single Rb atom inserted into an amorphous SiN:H network with 20 at.% H, electron chemical potential at midgap by r2SCAN+rVV10 on r2SCAN geometries (remark: not checked against measurements; the glass is a bond-switching model; the guest binds to a flaw of the glass in some cells) → most stable charge state 1 e
amorphous Al2O3 surface with an OH density of 7.2 nm⁻², reaction Mo(CO)6 → Mo(CO)5* + CO at a full inhibitor layer of hexafluoroacetylacetone (enol) (bound by Hhfac + OH* → C5HO2F6* + H2O; 2.7 per nm²), supercell area of 1.11 nm² by rev-vdW-DF2//r2SCAN+rVV10 (remark: not checked against measurements; from a constrained structure, not a true saddle; one patch of a glass that a learned potential made; the slab has a lower form) → apparent barrier (transition state vs. separated reactants) 6.74 eV, activation barrier from the adsorbed state 7.14 eV
the gas-phase ion-pair formation e⁻ + GeH(OMe)2 → GeH(OMe)⁻ + OCH3⁺ (rearranged) + e⁻ by ωB97M-V//ωB97X-D3(BJ) (remark: not checked against measurements) → thermochemical onset at 0 K 8.63 eV
gas-phase reaction MoOF4 + NH3 → MoOF3(NH2) + HF by transition-state theory on PBE0-D3(BJ) (remark: not checked against measurements; the barrier from the reactants' complex may be much higher) → log10(k_obs/s⁻¹) under pseudo-first-order conditions, 100 Pa co-reactant, 200 °C -5.6, log10(k_obs/s⁻¹) under pseudo-first-order conditions, 100 Pa co-reactant, 300 °C -4.2, log10(k_obs/s⁻¹) under pseudo-first-order conditions, 100 Pa co-reactant, 400 °C -3.2
dissociation of gaseous Ru(CO)(N2) into Ru(CO) and N2 by r2SCAN-D4//ωB97X-D3(BJ) (remark: not checked against measurements) → bond dissociation energy at 0 K 1.09 eV
Ag [Fm-3m], inclusion of four hexagonally stacked layers on (111), both faces together by RPBE on r2SCAN geometries (remark: not checked against measurements) → fault energy per unit area 25.5 mJ/m²
bare TiN(100) surface relative to an amorphous Si3N4 surface with NH2 and NH densities of 4.3 and 4.3 nm⁻², initial uptake of tricarbonyl(trimethylenemethane)ruthenium after the inhibitor pyrrole (100 Pa; a full layer wherever it stays), precursor pressure of 10 Pa by transition-state theory on optB88-vdW//r2SCAN+rVV10 (no better than guessing on published processes) (remark: r2SCAN+rVV10 missed its lab check on sticking probabilities; first steps on ideal surfaces, not a film's selectivity; one patch of a glass that a learned potential made; the limits are for a further step that takes 1 s or no time; the slab has a lower form; this approach missed its lab check on selectivity; uptake on Si3N4 is rough; uptake on TiN(100) is rough) → lower limit of lg(r_TiN(100)/r_Si3N4) at 150 °C -15.7, lower limit of lg(r_TiN(100)/r_Si3N4) at 250 °C -13.9, lower limit of lg(r_TiN(100)/r_Si3N4) at 350 °C -12.0, upper bound of the log10 uptake-rate ratio of TiN(100) to Si3N4 at 150 °C -4.6, upper bound of the log10 uptake-rate ratio of TiN(100) to Si3N4 at 250 °C -2.7, upper bound of the log10 uptake-rate ratio of TiN(100) to Si3N4 at 350 °C -2.6
an adlayer of NH on Ni(111), 0.85 nm² cell by rev-vdW-DF2 (remark: not checked against measurements) → average formation energy per adsorbate at a coverage of 1.2 nm⁻², relative to gas-phase NH3 and H2 -0.25 eV, average formation energy per adsorbate at a coverage of 4.7 nm⁻², relative to gas-phase NH3 and H2 -0.21 eV, average formation energy per adsorbate at a coverage of 7.1 nm⁻², relative to gas-phase NH3 and H2 -0.02 eV, average formation energy per adsorbate at a coverage of 9.4 nm⁻², relative to gas-phase NH3 and H2 0.10 eV